Calculated properties

Task: estimate the detailed balance with unit sticking on RPBE//rev-vdW-DF2 result for Si/Ti-terminated Ti5Si3(0001) with adsorbed SiCl3I (remark: the same calculation in rev-vdW-DF2 missed its lab check on binding energies; the program warned about an electronic state).
Answer: log10 of the rate constant for desorption in s⁻¹ at 200 °C 5.7, log10 of the rate constant for desorption in s⁻¹ at 300 °C 7.6 and log10 of the rate constant for desorption in s⁻¹ at 400 °C 8.9

Task: estimate the r²SCAN result for MgZnO2 (Pmc2₁) with 3.12% H substitution for O (1.3×10²¹ cm⁻³) (ordered alloy, periodic array of neutral dopants, site beside 2 Mg and 2 Zn, at the undoped r2SCAN lattice, site symmetry m, no spin-orbit coupling) (remark: not checked against measurements; another form is close in energy, and other methods may prefer it).
Answer: number of free electrons per dopant atom 1

Q: What does r²SCAN give for Li on Ru's site in RuTi (Pm-3m) (rich limits set by the pure elements or spontaneous vacancies, ignoring other compounds) (remark: not checked against measurements)?
A: The heat of solution of bulk lithium at the Ru-rich limit is 2.07 eV and the heat of solution of bulk lithium at the Ti-rich limit is 0.37 eV.

Task: estimate the r²SCAN on HSE06 geometries result for a N–N defect pair (N_O–N_O) in ferroelectric orthorhombic hafnia (charge +1, spin 1/2, on the O site with 3 Hf at a mean 2.10 Å and the O site with 3 Hf at a mean 2.10 Å, about C1 symmetry, nucleus: N with 1 N at 1.37 Å and 4 Hf at 2.17 to 2.90 Å, part of the defect, 1.37 Å from the atom with the most spin) (remark: the electron may be partly the host's own; in a test radical the isotropic part was over 25% off the all-electron value).
Answer: isotropic hyperfine parameter A_iso of ¹⁴N 12.5 MHz and ¹⁴N anisotropic hyperfine constant b (A∥ = a + 2b) 14.2 MHz

Q: What does GGA-PBEsol give for a kink on the close-packed B-type step (triangular microfacet) on the (111) surface of cobalt (Fm-3m) (stepped and kinked (9 11 5) surface, not reconstructed, inter-kink distance = 6.1 Å, terrace width = 7.1 Å, at the Co site coordinated by 8 atoms within 2.94 Å)?
A: The outward displacement from the bulk position normal to the vicinal surface is -0.09 angstrom, the mean bond-length relaxation (d − d_bulk)/d_bulk is -1.5 %, the centre of the occupied d band (ε_d − E_F) is -2.03 eV and the atomic moment μ_at is 1.74 μ_B.

Q: What does HSE06 on r²SCAN geometries give for an H atom (of a hydroxyl; nearest O at 1.000 and 1.64 Å; its O has Ga at 1.96 Å (which has 5 O), In at 2.17 Å (6 O), In at 2.64 Å (7 O)) at an O vacancy holding two H (charge +2; as one H on metal and a hydroxyl; the missing O was bonded to 1 In and 2 Ga; nearest metals Ga at 1.9 Å, In at 2.2 Å, Ga at 2.5 Å, Ga at 2.8 Å and Ga at 3.6 Å) in amorphous In-Ga oxide (In:Ga = 1:2) (remark: such values missed their lab check, which had only other elements; a learned potential made the glass)?
A: The nuclear quadrupole coupling constant C_Q of ²H is 0.190 MHz and the electric field gradient asymmetry parameter is 0.12.

Task: estimate the r²SCAN+rVV10 result for a single Nb adatom at a B step (with a triangular microfacet) of Au(111) (remark: this method missed its lab check on metal adatoms; probably depends on the cell's size; one such structure, met by chance).
Answer: adsorption energy from the free atom, once it has entered or rearranged the surface -5.821 eV

Q: What does rev-vdW-DF2//r²SCAN+rVV10 give for the reaction Cu* + TiF4(g) → [1 Ti in Cu's place, with 2 F adsorbed]* + CuF2(g) at a top Cu atom (originally bonded to 3 O) on bare CuO(111) surface (1.39 nm² surface cell) (remark: not checked against measurements; its electronic state is in doubt; r2SCAN+rVV10 distorts this crystal's cell)?
A: The conversion reaction energy is 2.10 eV.

Task: estimate the G0W0@ωB97X-D3(BJ)//ωB97X-D3(BJ) result for gaseous Sn(SH)2 (name: bis(sulfanyl)tin) (remark: not checked against measurements).
Answer: ionisation energy of occupied level 2, counted from the highest, degenerate levels grouped 9.5 eV, ionisation energy of occupied level 3, counted from the highest, degenerate levels grouped 10.4 eV, ionisation energy of occupied level 4, counted from the highest, degenerate levels grouped 11.0 eV, ionisation energy of occupied level 5, counted from the highest, degenerate levels grouped 13.4 eV, ionisation energy of occupied level 6, counted from the highest, degenerate levels grouped 13.5 eV and ionisation energy of occupied level 7, counted from the highest, degenerate levels grouped 15.5 eV

Task: estimate the r²SCAN result for diffusion of the pair of substitutional Ge and a vacancy on Ru sites along the Σ3 (111)[1-10] symmetric tilt grain boundary in CsCl-type RuAl (remark: not checked against measurements; a path might leave an antisite behind).
Answer: migration energy along [1-10] 2.11 eV, migration energy along [11-2] 2.11 eV, minimum migration barrier over directions, relative to the bulk value -0.36 eV and migration barrier in the easiest direction minus the bulk's, plus the segregation energy -1.84 eV

Task: estimate the GGA-PBEsol result for an adsorbed W monomer on Cu(110) stretched biaxially by 3% (remark: the same calculation in r2SCAN+rVV10 missed its lab check on metal adatoms; the adatom is metastable, as it's lower once it enters or rearranges the surface; functionals disagree on its spin).
Answer: E_ad, free-atom reference (negative for exothermic adsorption) -4.892 eV

Q: What does r²SCAN+rVV10 give for a neutral Se atom on Ge's site in clean Ge(111)-2x2, adatom model (1.66 nm² surface cell) (remark: this method missed its lab check; the dopant has lost some of that site's bonds)?
A: The E_seg from the 6th atomic layer to the adatom site, negative = favorable is -1.94 eV and the E(layer 2) − E(layer 6) is -1.48 eV.